DFT results

- Al11Re4 (P-1): r²SCAN+rVV10 calculated density 7.70 g/cm^3, energy relative to competing phases 3 meV atom⁻¹, cohesion energy 5.23 eV/atom, electronic DOS g(E_F) 0.28 per eV per atom
- Cu4KP2 (Cmmm): r2SCAN calculated density 4.84 g/cm^3, cohesion energy 3.54 eV/atom, electronic DOS g(E_F) 0.342 per eV per atom
- Sr2Ge2SeS3 (P2_1): r2SCAN calculated density 4.16 g/cm^3, energy relative to competing phases 32 meV atom⁻¹, cohesion energy 4.22 eV/atom
- ZrSCl6 (P-1): r²SCAN+rVV10 calculated density 2.52 g/cm^3, cohesion energy 3.54 eV/atom
- SrLa2Cd2H2 (I4/mmm): LDA calculated density 6.19 g/cm^3, electronic DOS g(E_F) 0.62 per eV per atom
- CaMgSb (I4/mmm): r²SCAN+rVV10 calculated density 3.90 g/cm^3, energy relative to competing phases 14 meV atom⁻¹, cohesion energy 3.15 eV/atom, electronic DOS g(E_F) 0.21 per eV per atom
- TiLi2S3 (C2/c): r²SCAN+rVV10 calculated density 2.70 g/cm^3, energy relative to competing phases -40 meV atom⁻¹, cohesion energy 4.46 eV/atom
- TaO4Cl (Cc): r²SCAN+rVV10 calculated density 5.38 g/cm^3, energy relative to competing phases 228 meV atom⁻¹, cohesion energy 5.16 eV/atom
- CdBa2Se3 (Pnma): r²SCAN+rVV10 calculated density 5.55 g/cm^3, energy relative to competing phases -30 meV atom⁻¹, cohesion energy 4.17 eV/atom
- BeMoHfSi (Amm2): LDA calculated density 9.45 g/cm^3, electronic DOS g(E_F) 0.19 per eV per atom
- CsCl-type TlBr: r²SCAN+rVV10 calculated density 7.68 g/cm^3, energy relative to competing phases -204 meV atom⁻¹, cohesion energy 2.87 eV/atom [experiment: density 7.56 g/cm³ (CsCl type), cohesive energy 2.4 eV per atom]
- ZrRb2OCl4 (P4/mmm): r²SCAN+rVV10 calculated density 3.11 g/cm^3, cohesion energy 4.52 eV/atom